Simulation summary

H/Si(100)-(2×1) (1 H per dimer atom, then H → I at 1.7 nm⁻²), recoil ejection of I from the surface, one trajectory with 4.348 eV imparted along the outward normal to the topmost atom, I, held to the surface by 1 I-Si bond, 1.18 nm² surface cell at 0 K by r2SCAN molecular dynamics → sphere-integrated magnetic moment on the I after 20.59 fs 0.00 Bohr magnetons, sphere-integrated magnetic moment on the I after 42.59 fs 0.00 Bohr magnetons, sphere-integrated magnetic moment on the I after 71.19 fs 0.00 Bohr magnetons, sphere-integrated magnetic moment on the I after 104.19 fs 0.00 Bohr magnetons, sphere-integrated magnetic moment on the I after 150.39 fs 0.39 Bohr magnetons